Calculated properties

formula & symmetry & functional & remark & E$_{form}$ [eV atom⁻¹] \\
\hline
CdHgZn$_{4}$S$_{4}$Se$_{2}$ & Cm & SevenNet-l3i5 (machine-learned potential) & - & -0.64 \\
ZnIn2Se4 & P-42m & PET-OMat-S (machine-learned potential) & - & -0.60 \\
Cu$_{2}$ZnPbS$_{2}$Se$_{2}$ & Fmm2 & optB88-vdW & - & -0.44 \\
ScPt$_{5}$P & P4/mmm & PET-OMat-S (machine-learned potential) & - & -0.84 \\
SrInFeF$_{6}$ & P3m1 & PBEsol & - & -2.57 \\
CdHgC$_{4}$N$_{4}$S$_{4}$ & I$\bar{4}$ & PBEsol & - & 0.20 \\
HfZr$_{3}$S$_{3}$Se$_{5}$ & P3m1 & LDA & doubtful: it includes the strain energy of another functional's geometry & -1.52 \\
MgZnHg$_{4}$Se$_{4}$Te$_{2}$ & Cm & SevenNet-l3i5 (machine-learned potential) & - & -0.40 \\